DFT results

Task: estimate the r²SCAN result for galena (PbS) (space group Fm-3m).
Answer: bulk modulus 58 GPa
Experimentally, PbS (Fm-3m) has a bulk modulus of 58.6 GPa (galena, 298 K, adiabatic, from single-crystal constants).

Task: estimate the r2SCAN+rVV10 result for SrThZn4Si4 (space group P4/mmm).
Answer: bulk modulus 78 GPa

Task: estimate the r²SCAN result for scandium zirconate (Sc4Zr3O12) (space group R3).
Answer: bulk modulus 199 GPa

Q: What does r2SCAN+rVV10 give for RbVCl3 (space group P6_3/mmc)?
A: The bulk modulus is 24 GPa.